First-principles data

[r²SCAN on r²SCAN+rVV10 geometries] clean Ir(111), surface Ir atom (bonded to 9 Ir, and to C and Co of the adsorbate; 0.2 Å above the adsorbate-free surface's top heavy atom) beside reacted Co(CO)3(NO) (split into C2CoNO3 (on Ir) and CO (on Ir)), adsorption density 0.98 nm⁻² (remark: other products may be lower): ground-state QTAIM charge of Ir = 0.01 e, q_Bader(Ir) with the core hole (hole charge included) = -0.14 e